| Crystal | System | Functional | Remark | lg of the substrate-to-substrate uptake rate ratio, Ru(0001) divided by Si3N4, T = 150 °C | lg of the substrate-to-substrate uptake rate ratio, Ru(0001) divided by Si3N4, T = 250 °C | lg of the substrate-to-substrate uptake rate ratio, Ru(0001) divided by Si3N4, T = 350 °C |
|---|---|---|---|---|---|---|
| bare Ru(0001) surface versus an amorphous Si3N4 surface with 4.3 NH2 per nm² and 4.3 NH per nm² | initial uptake of bis(ethylcyclopentadienyl)ruthenium after the inhibitor 2,2,6,6-tetramethyl-3,5-heptanedione (enol) (100 Pa; a layer with a one-molecule gap in each cell wherever it stays), under 10 Pa of precursor | transition-state theory on rev-vdW-DF2//r2SCAN+rVV10 (no better than guessing on published processes) | this method missed its lab check on sticking probabilities; first steps on ideal surfaces, not a film's selectivity; one patch of a glass that a learned potential made; the slab has a lower form; this approach missed its lab check on selectivity; uptake on Ru(0001) is rough; uptake on Si3N4 is rough | 23.4 | 19.0 | 15.9 |